Crystal, Symmetry, System, Functional, Remark, Result, lab value
cubic SrF2, Fm-3m, "(110) surface, 8.2 Å film", PET-MAD-S 1.6 (machine-learned potential), -, surface energy σ 0.65 J m-2, "SrF2 (fluorite, Fm-3m): surface energy = 0.356 J/m² (controlled cleavage)"
ordered Si₀.₅Ge₀.₅, Imm2, -, PBEsol, -, unit-cell parameter a 3.935 angstrom; lattice constant b 3.935 angstrom; unit-cell parameter c 27.71 angstrom, -
beta-Si3N4, P63/m, "neutral Si vacancy, 28-atom cell", r2SCAN, -, net μ_spin per cell 4 Bohr magnetons, -
Ti₃Se₄, P6₃/m, "(0001) slab, 3.6 Å thin film", LDA, -, E_vac − EF 4.82 eV, -
boron nitride (BN), P6̄m2, "atomically thin sheet, 2 monolayers", PW91, doubtful, valence band maximum below the vacuum level 5.91 eV, -
ordered Hf₀.₂₅Ti₀.₇₅O₂, Cm, -, HSE06+D3(BJ), -, calculated max. energy gap near EF 3.501 eV; calculated HOMO-LUMO gap 3.501 eV, -
BiSb₃Se₃Te₃, P1, "Se_Sb⁰ center (next to 3 Se and 3 Te), 30-atom simulation cell, with respect to the elemental phases", r²SCAN+D3(BJ), -, E_form 1.38 eV, -
Hf₂SnS₅O, -, atomically thin sheet, PBEsol, doubtful, electron affinity χ 5.15 eV, -
InGa₂AsSb₂, P3m1, -, PBEsol, -, unit-cell parameter a 4.322 angstrom; unit-cell parameter c 10.57 angstrom, -
LiNiO₆I, P312, "(112̄0) slab, 9.9 Å thin film", PBE, -, mean nearest-neighbour (NN) spacing 1.877 angstrom; slab thickness d between the centres of the outermost atoms 10.75 angstrom; shortest interatomic distance 1.712 angstrom, -
Sb₂SeTe₂, -, "atomically thin sheet, at an in-plane biaxial strain of +1.2%", LDA, -, calculated max. energy gap near EF 0.504 eV; calculated HOMO-LUMO gap 0.504 eV, -
HfTa₂Nb₂C₅, Cm, "(010) slab, 8.9 Å thin film", PBEsol, -, surface energy σ 1.76 J m-2, -
Ge3Si5, Pmm2, "Ga substituting for Ge (site 1 of 3), 1 in 12", PBEsol, -, calculated HOMO-LUMO gap 0.000 eV, -
α-quartz silicon(IV) oxide, -, "N_O center, site fraction 1/18", PBE+D3, -, net μ_spin per cell 1 Bohr magnetons; highest spin moment of any atom 0.910 Bohr magnetons, -
NiPtCd₂Al₈, P2/m, "Va_Cd⁰ center (site 2 of 2), 24-atom simulation cell, with respect to the elemental phases", PBEsol, -, E_form 0.38 eV, -
Pt₃S₂Se₄, C2/m, "Va_Se⁰ center (site 1 of 2), 27-atom simulation cell, with respect to the elemental phases", PET-OMat-S (machine-learned potential), doubtful: it includes the strain energy of another functional's geometry, E_form 1.40 eV, -
ordered Sn₀.₂Si₀.₈C, R3m, "Cuᵢ⁰ center, 30-atom simulation cell, with respect to the elemental phases", MACE-MPA-0 (machine-learned potential), -, E_form 3.84 eV, -
TiSnSSe₃, Pm, "atomically thin sheet, 2 monolayers", PBE+D3(BJ), -, average DOS within approximately ±0.2 eV of the Fermi level 0.218 states/eV per atom, -
alpha-wolfram, -, "Nᵢ⁰ center, 32-atom supercell", PBE, -, average DOS within approximately ±0.4 eV of the Fermi level 0.533 states/eV per atom, -
Mg2CdZnO4, P3m1, -, PBEsol, -, elastic modulus C13 91.80 GPa; elastic modulus C33 183.0 GPa; elastic modulus C44 30.31 GPa; ν_VRH 0.367; longitudinal sound velocity vl (polycrystalline) 5.915 km s⁻¹; isotropic aggregate VS 2.708 km s⁻¹, -
RuNbO₄, Cmmm, -, MACE-MPA-0 (machine-learned potential), -, cell volume per atom 11.7 Å³/atom, -
K₃B₂TaNb₂O₁₂, Amm2, -, r2SCAN, -, enthalpy of mixing ΔH_mix from the P6̄2m end members K₃B₂Ta₃O₁₂ and K₃B₂Nb₃O₁₂ 0.017 meV atom⁻¹, -
SiC3, Imm2, -, Tersoff (force field), -, arithmetic mean of the Voigt and Reuss shear moduli 438.2 GPa; Young's modulus (Voigt–Reuss–Hill average) 1059 GPa; mixing energy relative to Si and C in the P63/mmc structure 70.00 meV atom⁻¹; ν_VRH 0.208; Vickers hardness (empirical model) 66.17 GPa; longitudinal sound velocity vl (polycrystalline) 19.39 km s⁻¹, -
tantalum(IV) carbide (TaC), I4/mmm, -, PBE, -, ρλ product along [001] 7.102 10⁻¹⁶ Ω m², -